Calculations on an O vacancy near the interface of amorphous SiO2 on amorphous InGaZnO4 (2.2 Å into the amorphous InGaZnO4 from interface 2) with TASK (remark: one site in one model; the glass itself may hold the carrier; includes a wider rearrangement of the stack; an unsure charge correction; a lower structure may be missing; the same calculation in HSE06 missed its lab check) yield a +2/0 CTL referenced to the VBM of amorphous InGaZnO4 of 1.91 eV.

With rev-vdW-DF2, we obtain for an ordered monolayer of the thiol C4H10S (R-SH → RS* + H*, R = butyl, H* on a surface anion) on pristine (010) surface of β-Ga2O3 (areal density 1.46 nm⁻², 1-molecule supercell) (remark: this kind of calculation missed its lab check) a film thickness from the topmost atom of the uncoated substrate to the topmost atom of the monolayer, ignoring hydrogen of 3.8 angstrom.

Calculations on a random distribution of Ti on the W sublattice of tungsten monocarbide (WC) (P-6m2) (2.9 defects per 100 lattice sites, i.e. 6% of the W sublattice) with DFT (PBEsol) yield an rms displacement u_rms of atoms from their lattice sites of 0.01 angstrom and an ε₁,max over all cells, relative to the perfect crystal at equal volume, ±2 points of 0.1 %.

Calculations on the gas-phase ion-pair formation e⁻ + WF6(thf) → WF6⁻ + THF⁺ + e⁻ (thf: tetrahydrofuran) with r2SCAN-D4//ωB97X-D3(BJ) (remark: not checked against measurements) yield a thermochemical threshold at 0 K of 6.50 eV.

Calculations on a Zn atom (bonded to 4 O; 3.43 Å from the defect) at an O vacancy holding two H (charge 0; as two H on metals; the missing O was bonded to 2 Ga and 2 Zn; nearest metals Zn at 1.7 Å, Ga at 2.0 Å, Ga at 2.2 Å, Zn at 2.4 Å and Zn at 3.5 Å) in a-GaZnO (Ga:Zn = 2:1) with HSE06 on r2SCAN geometries (remark: such values missed their lab check; a learned potential made the glass) yield a ⁶⁷Zn quadrupole coupling constant (C_Q) of 16.7 MHz.

Calculations on Si3H8* → SiH3SiH2SiH2* + H* on CsCl-type RuSi(110), Ru/Si termination, 6.2 CO per nm² precoverage (supercell area of 0.97 nm²) with harmonic transition-state theory on RPBE//rev-vdW-DF2 yield a log10 of the reverse rate constant in s⁻¹ at 300 °C, per site at unit coverages of 4.8 and a log10 of the probability of reaction per impinging gas molecule at 300 °C, provided the layer does not block it of -12.8.

With DD-r2SCAN, we obtain for Ag on Al's site in wurtzite AlN (P63mc) (net spin 3 μB at charge +1 and 2 μB at charge 0) an offset ΔQ of the potential energy curve minima for charge states +1 and 0 of 1.06 amu^½ Å and a maximum displacement of any atom between the q = +1 and q = 0 geometries of 0.07 angstrom.

With r2SCAN meta-GGA, we obtain for C on O's site in wurtzite ZnO (P63mc) (charge +3, 1 unpaired electron, C relaxed off the site, like an interstitial beside a vacancy) an off-center displacement of C of 1.32 angstrom.